## yttrium copper telluride YCuTe2 (P3m1, no. 156), +2.4% biaxial strain parallel to (10-10)
PET-MAD-S 1.6+D3(BJ) (machine-learned potential) results
remark: without LO-TO splitting
highest-frequency Γ mode without LO–TO splitting: 188 cm⁻¹

## Ga2TeSe (P-6m2, no. 187)
PBE+D3(BJ) results
remark: without LO-TO splitting
highest-frequency Γ mode without LO–TO splitting: 293 cm⁻¹

## Cu-Mn-Sn compound Cu2MnSn (Cmcm, no. 63)
WC results
average DOS within approximately ±0.2 eV of the Fermi level: 0.515 states/eV per atom
spin polarisation of the electronic states near the Fermi level: -25.89 %
largest local spin magnetic moment μ_spin: 3.433 Bohr magnetons
observed: Cu2MnSn (Heusler, Fm-3m): ordered moment = 4.1 μB (for Mn)

## gadolinium silver phosphide Gd3Ag2P4 (Pnnm, no. 58)
PBE+U results
magnetic moment per atom: 2.3 μB per atom